DFT results

At the rev-vdW-DF2 level, the NO adlayer on the Sc/Si-terminated ScSi(010) surface (c < a < b) (lateral cell area: 1.16 nm²) (remark: the surface itself rearranges; at best metastable in rev-vdW-DF2; the program warned about an electronic state; may be far too high, as forms that rebuild the surface were set aside) shows a Φ(θ = 8.6 nm⁻²) of 4.18 eV and a mean Bader partial charge summed over each adsorbate, at 8.6 adsorbates per square nanometer of -2.03 e. At the RPBE//r2SCAN+rVV10 level, initially bare Mo(110), after adsorbing 4.8 Br per nm² (0.84 nm² cell) (remark: r2SCAN+rVV10 missed its lab check on level shifts) shows a φ of 4.20 eV and a modification-induced work function change, ΔΦ of -0.18 eV. According to RPBE//r2SCAN+rVV10, the pristine Ir(111) surface (A = 0.76 nm² per surface cell) has a φ of 5.36 eV. According to r2SCAN, a free-standing [10-10] nanowire (d = 1.16 nm) of Os (osmium) (P63/mmc) (36 atoms/cell) (remark: this method missed its lab check on elements' work functions; magnetic here, unlike the bulk, perhaps spuriously) has a WF of 4.78 eV.